First-principles data

compound & space group & system & functional & remark & result \\
\hline
orthorhombic platinum silicide & Pnma & free-standing [100] nanowire (d = 0.64 nm), wire stoichiometry Pt$_6$Si$_6$, 12 atoms in the 1D unit cell & RPBE on rescaled r2SCAN geometries & not checked against measurements; partly reconstructed from the ideal cut & per-atom excess energy E$_{exc}$ vs. bulk (0 K) 0.696 eV per atom; energy relative to bulk, normalised to the nominal surface area (T = 0 K) 1.16 J m-2 \\
Ir substituted at the Ta position in non-crystalline Ta$_{40}$W$_{35}$Si$_{25}$ & - & arithmetic mean over sites & RPBE on r2SCAN geometries & not checked against measurements; a learned potential made the glass; only 2 sites gave a value & E$_{sub}$ with μ_Ir and μ_Ta set to the bulk elements -0.22 eV \\
a proton bound to O at the 180° domain wall on (11-20) in R3c LiNbO3 & - & the Y wall, charge +1, defect at (0.625, 0.875, 0.25) of the non-polar parent's rhombohedral cell, one defect per 82 Å² of wall & r2SCAN+rVV10 & not checked against measurements; uncorrected for its images' field, which can attract the wall & easier-direction activation barrier for a domain-wall step across the defect 0.221 eV; domain-wall step barrier through the defect, harder direction 0.256 eV; highest overall energy barrier for domain-wall motion past the defect in the easier direction 0.448 eV; maximum cumulative energy rise as the domain wall passes the defect, harder direction 0.485 eV \\
bare Mo(110) & - & ordered monolayer of the phosphonic acid C11H25O4P (R-PO(OH)2 → RPO3H* + ½ H2, R = 11-hydroxyundecyl), 3.58 molecules per nm², 1 per cell & BEEF-vdW on rev-vdW-DF2 geometries & this kind of calculation missed its lab check; such changes were mostly too negative & work function change upon coating -2.34 eV \\
(305)[010] STGB in C11b WSi$_2$ & - & - & r2SCAN & not checked against measurements; a lower structure may exist & work of separation from the relaxed surface energies of the pristine crystal 3.52 J m-2 \\
bixbyite indium(III) oxide & - & copper-on-indium substitution, In site with S$_6$ symmetry, neutral charge state, 2 unpaired electrons, defect concentration 1×10²⁰ cm⁻³ & PBEsol (partly with r2SCAN force constants) + T-matrix and Boltzmann transport & the same calculation in r2SCAN missed its lab check; leaves out scattering by the defect's spin or reorientation & κ$_L$ (300 K, defect mass perturbation only) 12.5 W m⁻¹ K⁻¹; LTC at 300 K with the defect modelled solely by changes in interatomic force constants 12.4 W m⁻¹ K⁻¹ \\
Si-terminated Mo$_3$Si(110) slab with adsorbed cyclo[CH$_2$CH$_2$CH$_2$CH$_2$CH$_2$CH] & - & - & rev-vdW-DF2 & - & q$_{ads}$ (Bader) -0.59 e; work function shift on adsorption at 1 adsorbate per 1.35 nm² -0.42 eV; maximum harmonic vibrational wavenumber of the adsorbate 2965 1/cm \\
the reaction MoF6* + Si* → MoF5* + SiF* on Si-terminated tetragonal MoSi2(112) precovered with 16.9 Si per nm² & - & 1.24 nm² cell & rev-vdW-DF2 & this method missed its lab check on clean surfaces' barriers; the layer rearranges into a lower form than its reference; the surface itself rearranges; the layer has a lower arrangement that the search missed; the path may rise further; only an estimate, as no saddle converged & activation energy E$_a$ (reference: reactants adsorbed separately) 1.35 eV \\
rock-salt MgO supercell with 4 of its 16 Mg atoms replaced by Be & - & one quasi-random cell, (001) film clamped to the lattice of TiN, space group P1, pseudocubic axes a ≤ b & LDA & not checked against measurements; includes local shifts around the defects & mean Mg polar displacement along the a axis 0.050 Å; average polar displacement of Mg along b 0.054 Å; mean Mg polar displacement along the c axis 0.063 Å; polarization estimated from nominal ionic charges 51.0 μC/cm² \\
pristine Ge(100) with tilted dimers in a p(2×2) arrangement & - & reaction PH3 → PH2* + H*, cell footprint 1.28 nm² & r2SCAN+rVV10 & - & P–Ge bond length of the newly formed bond in the product 2.35 Å; H–Ge bond length of the newly formed bond in the product 1.54 Å \\
MgF2(110) & - & reaction Mg* + F* + Hhfac(g) → Mg(hfac)* + HF(g) at a top Mg atom (originally bonded to 5 F), 1.58 nm² cell & r2SCAN+rVV10 & not checked against measurements & ligand uptake energy (negative = exothermic) -0.69 eV \\
monoclinic IGZO & P2/m & tungsten-vacancy pair (W$_{\mathrm{In}}$–V$_{\mathrm{Ga}}$), ordered cation arrangement, most stable geometry at each charge q & HSE06 & the supercell may bias an open shell's anisotropy; it may have changed its form; not checked against measurements & formation energy at -2% (001) biaxial strain relative to the unstrained crystal, charge state +1, Fermi level at the valence band maximum -226 meV \\
hexagonal Nb$_5$Ge$_3$B & P6$_3$/mcm & structure optimized with r2SCAN & HSE06 + Boltzmann transport with a constant relaxation time & the same calculation in r2SCAN missed its lab check on Hall coefficients for a constant mean free path; a component's sign depends on the scattering that is assumed & ordinary low-field Hall coefficient R$_H$ for B ∥ a at 295 K (negative for electrons) -5.15 ×10⁻¹⁰ m³/C; ordinary weak-field Hall coefficient at 295 K with the field along the c axis (negative for electron-like carriers) -0.929 ×10⁻¹⁰ m³/C; orientationally averaged weak-field ordinary Hall coefficient at 295 K -3.75 ×10⁻¹⁰ m³/C \\
Al-rich planar antiphase boundary with habit plane (1 0 0) and shift vector 1/2[1 $\bar{1}$ 1] in ScAl with the CsCl structure & - & - & r2SCAN & without spin, though a magnetic state lies lower & largest void radius, taken to atomic centers with no atomic radius subtracted 1.93 Å \\
isolated neutral H–Zr diatomic system & - & lowest state identified, atoms colliding head-on, vs. initial relative kinetic energy & scalar-relativistic LDA & not checked against measurements & classical turning point at 1000 eV 0.181 Å; classical turning point at 3000 eV 0.0960 Å \\
solid Sn(tBu)2(C5H4NSe)2 (C5H4NSe has SMILES [Se-]c1ccccn1) & - & molecular crystal, space group C2, 1 formula unit per primitive cell & rev-vdW-DF2 & this method missed its lab check on differences between like compounds; melting and decomposition are ignored; this method overstates metal-organics' vapor pressures, on average over tenfold; this functional's sublimation energies depend on the pseudopotentials & log10 VP (Pa, 25 °C) -8.2; log10 VP (Pa, 175 °C) 0.1; log10 VP (Pa, 225 °C) 1.8; log10 VP (Pa, 275 °C) 3.1; sublimation point at 1 Torr 510 K \\
fragmentation of an isolated Hf(NH$_2$)$_3$ molecule into Hf(NH$_2$)$_2$⁻ and NH$_2$ upon electron attachment & - & - & r2SCAN-D4//ωB97X-D3(BJ) & not checked against measurements & reaction threshold energy from thermochemistry at 0 K 4.24 eV \\
an O vacancy near the interface of amorphous Al2O3 on amorphous InGa3Zn2O8 & - & 1.1 Å into the amorphous InGa3Zn2O8 from interface 1, total charge +1, reaction: H in the O vacancy → the vacancy + H on a nearby anion & r2SCAN + harmonic transition-state theory & one path at one site in one model; only H's modes are counted; no tunnelling; not checked against measurements & forward kinetic isotope effect, k$_H$/k$_D$, at 125 °C 1.8; forward kinetic isotope effect, k$_H$/k$_D$, at 400 °C 1.6; reverse H/D kinetic isotope effect at 125 °C 4.9; reverse H/D kinetic isotope effect at 400 °C 2.7 \\
reactant-side complex along the gas-phase abstraction path from Zn(CH$_3$)$_2$ + OH to Zn(CH$_2$)(CH$_3$) + H$_2$O & - & total electron spin 1/2 & PW6B95-D3(BJ)//ωB97X-D3(BJ) & not checked against measurements & relative enthalpy ΔH at 298 K (isolated reactants taken as zero) -129.7 kJ/mol \\
amorphous SiOₓ with x = 1.75 (modelled as Si40O70) & - & reaction Si-O + H2O → Si-OH + H-O of one molecule with one Si-O bond, at one 1.63 Å bond picked as typical, with the attacked Si bonded to 4 O, and the leaving O to 2 Si at an angle of 139° to the bond & r2SCAN+rVV10 & this method missed its lab check on reaction energies; the glass is a bond-switching model; other bonds change too & energy of reaction from the separated gas molecule and glass, negative when energetically favored 0.64 eV \\
single Co adatom on freestanding graphene with a divacancy passivated by 4 H atoms, one per edge atom & - & - & RPBE on r2SCAN+rVV10 geometries & not checked against measurements; a trap on the path costs more to leave; assumes that the spin changes freely & out-of-plane migration barrier through the layer from the landing site 0.56 eV \\
amorphous In-Zn oxide (In:Zn = 1:5) & - & Zn atom (bonded to 4 O; 3.67 Å from the defect) at an O vacancy holding one H (charge +1; as H on metal; the missing O was bonded to 4 Zn; nearest metals Zn at 2.0 Å, Zn at 2.1 Å, Zn at 2.2 Å, Zn at 2.6 Å and Zn at 3.6 Å) & HSE06 on r2SCAN geometries & such values missed their lab check; a learned potential made the glass; includes a lasting rearrangement of the glass; the sign means little, as η is near 1 & ⁶⁷Zn quadrupole coupling constant (C_Q) 19.4 MHz \\
HF-facilitated splitting of the Si–N linkage of Si(NH$_2$)$_3$-NH$_2$ (a molecular model of silicon nitride) by water in aqueous media & - & explicit solvation by 3 further H2O, 1 mol dm⁻³ etchant, by an associative mechanism & ωB97M-V/SMD//B3LYP-D4 & this method missed its lab check & relative Gibbs energy of intermediate 4 (adduct, 25 °C, separated reactants taken as zero) -7.0 kJ/mol; relative free energy of TS3 (2 H transfers, 25 °C, isolated reactants = 0) -0.2 kJ/mol; ΔG(INT5, adduct) at 25 °C relative to separated reactants -70.1 kJ/mol; TS4 Gibbs energy ΔG referenced to the separate reactants at 25 °C (Si–N bond rupture) -30.5 kJ/mol; Gibbs free energy change from the separated reactants to the product complex at 25 °C -109.4 kJ/mol \\
gaseous W(OMe)4 & - & name: tetramethoxotungsten & ωB97X-D3(BJ) & - & min. W-O distance (centre to ligand) 1.853 Å; largest W–O separation between centre and ligand 1.877 Å; smallest O–W–O bond angle 88 deg; largest O–W–O bond angle 164 deg \\
gaseous Rh(O2CH)⁻ & - & quartet, anion of: (formato)rhodium & ωB97X-D3(BJ) & a ground state's spin is unsure & min. Rh-O distance (centre to ligand) 2.459 Å; largest Rh–O separation between centre and ligand 2.471 Å; θ(O–Rh–O) 54 deg \\
AlMe2Cl adsorbed on bare tetragonal SrTiO3(001), SrO-ended & - & coverage 0.83 per nm², intact & r2SCAN+rVV10 & the real surface's reconstruction is left out & adsorbate net charge from Bader analysis -0.04 e; vacuum-level change caused by the adsorbate 1.06 eV \\
β-silicon nitride & - & phosphorus-hydrogen pair (P$_{\mathrm{Si}}$–H$_{\mathrm{i}}$), net spin moment: 1 μB for charge -1, 0 μB for charge -2 & HSE06 & it has rearranged away from the named sites; one charge is never the lowest (negative U); such barriers missed their lab check, and real ones can be far lower & ΔE$_b$ for electron capture, q = -1 (classical, from potential energy curves along the configuration coordinate) 0.05 eV; activation barrier for capture of an electron at charge -1, Marcus model 0.03 eV; non-radiative hole-capture barrier by Marcus theory, starting from charge state -2 1.63 eV \\
O vacancy with 2 H added, near the interface between amorphous SiO$_2$ and the amorphous InGaZnO$_4$ beneath it (model 2) & - & 5.7 Å from interface 2 on the amorphous SiO$_2$ side & HSE06 & one site in one model; the passivant doesn't stay bonded at the defect; includes a wider rearrangement of the stack; an unsure charge correction; not checked against measurements & E$_{reaction}$ (passivation, H$_2$ reservoir) at E$_F$ = E$_{midgap}$ of amorphous InGaZnO$_4$, negative for exothermic -3.11 eV \\
isolated neutral Ir–Au diatomic system & - & interaction energy as a fraction of the bare internuclear repulsion, lowest state identified & scalar-relativistic r2SCAN & not checked against measurements & Coulomb screening factor for atoms 0.45 Å apart 0.0409; Coulomb screening factor for atoms 0.5 Å apart 0.0316; Coulomb screening factor for atoms 0.6 Å apart 0.0195; Coulomb screening factor for atoms 0.7 Å apart 0.0126; Coulomb screening factor for atoms 0.8 Å apart 0.00835; Coulomb screening factor for atoms 0.9 Å apart 0.00560 \\
cyclo[CCH2CH2CHCHCH2CHCH] adsorbed on Rh(211) & - & - & rev-vdW-DF2 & this method missed its lab check & ΔE$_{form}$ (ref. CH$_4$(g) and H$_2$(g)) 5.89 eV \\
aqueous cleavage of the Si-H bond of Si(OH)-H on an edge of a ten-atom cage cut from silicon and capped with H, as on a (100) face (a cluster model of silicon) by OH⁻ & - & explicit solvation by 3 further H2O, 1 mol dm⁻³ etchant, by an associative mechanism & ωB97M-V/SMD//B3LYP-D4 & this method missed its lab check & activation free energy at 25 °C (largest rise from the reactants or any earlier minimum) 65.1 kJ/mol; log10 of the Eyring rate constant per bond (s⁻¹) at 25 °C and 1 M etchant 1.4; log10 k$_{Eyring}$ (second order, per bond, k in L mol⁻¹ s⁻¹, dilute limit, 25 °C) 4.9 \\
silanol-terminated SiO$_2$(101) in the α-cristobalite structure, α$_{OH}$ = 4.9 OH/nm² (single silanols only) & - & reaction O-InMe2* + NH3 → O-InMe(NH2)* + CH4 (co-reactant's ligand exchange; following O-H* + InMe3 → O-InMe2* + CH4; the grafted In is bonded to one O and one OH of the surface), cell cross-section 1.63 nm² parallel to the surface & r2SCAN+rVV10 & - & length of the newly formed In-N bond in the product 2.09 Å; length of the newly formed H-O bond in the product 1.03 Å \\